Computed values

Within LDA, a bilayer of α-In2Se3 (fourfold side up) on α-In2Se3 (fourfold side down) in AbBcA AcBbA stacking (2 GPa pressure applied perpendicular to the layers, first letter is the lowest site, anion sites in capitals) (remark: not checked against measurements; a layer's own planes slip at some shifts, so it may keep its form only by symmetry) is found to have an energy (enthalpy) relative to AbBcA BaCcB stacking of 250.50 meV per unit cell and a vertical separation between the closest atomic planes of neighboring layers of 3.400 angstrom.